Simulation summary

crystal; space group; method; theoretical E_gap [eV]
monoclinic Ag2SiS3; P2_1/c; r2SCAN+D4; 1.87